Calculated properties

AlIn3P3As in Amm2 | hybrid DFT (HSE06) | theoretical Eg^dir 1.680 eV
Sr4BaN2Te2 in C2/m | MACE-MPA-0 (machine-learned potential) | formation enthalpy -1.0 eV/atom
Ba2ZrTiN4 (barium zirconium titanium nitride) in P4mm, (001)-plane biaxial strain: -1.2% | DFT (r2SCAN) | elastic strain energy 3.343 meV/atom | mean in-plane stress (negative in compression) -2.611 GPa
intermetallic NbCo4Ga in F-43m | DFT-PBEsol | formation enthalpy -0.2 eV/atom